- Ca7 Ir1 Zn1 Zr1 in Cmcm: r2SCAN meta-GGA calculated band gap 0.0 eV
- Fe1 Zn3 in R3̄m: r2SCAN meta-GGA net magnetic moment 0.0 μB/atom
- Ni2Pd5 in I4/mmm: r2SCAN meta-GGA bulk modulus 190 GPa
- Ba1 Cu1 Rb2 in P3̄m1: DFT-LDA formation energy 0.0 eV/atom
- Cd1 Fe2 O4 in Fd3̄m, temperature: 300, grain: 50: Boltzmann equation in PET-OMat, on a structure that the potential relaxed and DFT didn't mean lattice thermal conductivity at 300 K by the Boltzmann equation in a learned potential 9.51 W/(m K), lattice thermal conductivity in its best direction at 300 K by the Boltzmann equation in a learned potential 9.51 W/(m K), lattice thermal conductivity in its worst direction at 300 K by the Boltzmann equation in a learned potential 9.51 W/(m K), ratio of the best direction's lattice thermal conductivity to the worst's at 300 K by the Boltzmann equation in a learned potential 1.00, mean lattice thermal conductivity with one isotope of each element at 300 K by the Boltzmann equation in a learned potential 9.61 W/(m K), mean width of the phonons, as a share of their frequency, at 300 K by the Boltzmann equation in a learned potential 2.31 %
- Ge1 Mo3 Sc2 Si3 in Pnma, element: Ge: a learned potential, harmonic, on a structure that the potential relaxed and DFT didn't lowest optical phonon at Γ (negative if imaginary) by a learned potential 84 cm⁻¹, highest phonon at Γ without the LO shift by a learned potential 439 cm⁻¹, lowest phonon among the waves that double the cell (negative if imaginary) by a learned potential 51 cm⁻¹, most imaginary phonon (negative, or 0 if there is none) by a learned potential 0 cm⁻¹, top of the phonon spectrum by a learned potential 439 cm⁻¹, mean phonon frequency by a learned potential 256 cm⁻¹
- K1 Mo2 N12 Nb1 Si6 in R32: r2SCAN meta-GGA net magnetic moment 0.0 μB/atom
- Cd1 Ge8 S1 in R3m, temperature: 300: Boltzmann equation in r2SCAN mean lattice thermal conductivity in r2SCAN at 300 K 14.9 W/(m K), lattice thermal conductivity in its worst direction at 300 K by the Boltzmann equation in r2SCAN 7.96 W/(m K), ratio of the best direction's lattice thermal conductivity to the worst's at 300 K by the Boltzmann equation in r2SCAN 2.30, mean width of the phonons, as a share of their frequency, at 300 K by the Boltzmann equation in r2SCAN 0.77 %, share of the lattice thermal conductivity that is tunnelling between modes at 300 K by the Boltzmann equation in r2SCAN 0.77 %
- Br3 In1 Mg1 in Pnma: r2SCAN+rVV10 bulk modulus 21 GPa
- O4 Te1 Zn2 in P2₁3, temperature: 300: r2SCAN meta-GGA lattice thermal conductivity in its best direction at 300 K by the Boltzmann equation in r2SCAN 1.44 W/(m K), mean lattice thermal conductivity with one isotope of each element at 300 K by the Boltzmann equation in r2SCAN 1.44 W/(m K), share of the heat-carrying phonons' scattering that is by four-phonon collisions at 300 K by the Boltzmann equation in r2SCAN 18.1 %, free path beyond which half of the heat is carried at 300 K by the Boltzmann equation in r2SCAN 24.3 nm, lattice thermal conductivity along a at 300 K by the Boltzmann equation in r2SCAN 1.44 W/(m K), lattice thermal conductivity along b at 300 K by the Boltzmann equation in r2SCAN 1.44 W/(m K)
- Nb4 Ni4 O24 Sb3 Ta1 in P1̄: r2SCAN+U density 6.27 g/cm³, energy above competing phases 12 meV/atom
- LiZnTiVN4 in Pc, (11-1) surface: r2SCAN meta-GGA surface energy 1.3 J/m2
- Sr3Ni2O6 in R-3c: r2SCAN+U density 5.65 g/cm³, energy above competing phases -8 meV/atom
- Al3 Mg1 P5 Si1 in P1, temperature: 300: Boltzmann equation in PET-MAD, on a structure that the potential relaxed and DFT didn't share of the lattice thermal conductivity that is tunnelling between modes at 300 K by the Boltzmann equation in a learned potential 0.32 %, share of the heat-carrying phonons' scattering that is by four-phonon collisions at 300 K by the Boltzmann equation in a learned potential 5.6 %, free path beyond which half of the heat is carried at 300 K by the Boltzmann equation in a learned potential 227.5 nm, lattice thermal conductivity along a at 300 K by the Boltzmann equation in a learned potential 41.65 W/(m K), lattice thermal conductivity along b at 300 K by the Boltzmann equation in a learned potential 44.46 W/(m K), lattice thermal conductivity along c at 300 K by the Boltzmann equation in a learned potential 42.40 W/(m K)
- Mn2 O6 Ti1 in Cm: r2SCAN+U density 4.59 g/cm³
- (100) F4 Mo1 O1 surface in I4: r2SCAN meta-GGA surface energy 0.1 J/m2
- GaGe2AsH2Cl2 in P3m1: an independent-particle absorption spectrum (r2SCAN, shifted to HSE06's gap) calculated height of the onset of absorption above the band gap 0.00 eV, birefringence at 589 nm 0.670, refractive index at 589 nm 2.59
- Al4 Cr1 Fe1 in P1: r2SCAN meta-GGA calculated band gap 0.0 eV
- LuGaO3 in R-3: r2SCAN meta-GGA shear modulus 71 GPa, Young's modulus 189 GPa
- Cs1 K2 Mo6 Na3 O12 in P3̄m1: r2SCAN+U bulk modulus 109 GPa
- (102) Cd2 In1 Na1 S4 surface in I4̄2m: r2SCAN meta-GGA surface energy 0.5 J/m2
- Os2TiAl in Fm-3m: r2SCAN meta-GGA bulk modulus 261 GPa
- Al3 As5 Mg1 Si1 in C222₁: r2SCAN meta-GGA shear modulus 40 GPa, Young's modulus 101 GPa
- Ca1 La1 Te4 Y2 in P4/mmm, wavelength: 555, thickness: 200: PBEsol, from the optical spectrum plasma energy of the free electrons 4.70 eV